the NbZrGe (103) surface (Pnma, no. 62) was studied in r2SCAN, where its surface energy equals 2.2 J/m².
Ga2Mg2Te5 (P-3m1, no. 164) was studied in HSE06, where its calculated band gap equals 0.8 eV.
Within r2SCAN, Ni3CoGe4 (P21/m, no. 11) is found to have a net moment of 0.0 μB per atom.
Within r2SCAN+rVV10, Eu3Tl2 (P4/mbm) is found to have a density of 8.72 g/cm³, an energy above competing phases of 35 meV/atom, a cohesive energy of 2.83 eV/atom and a states at Fermi level of 1.00 per eV per atom.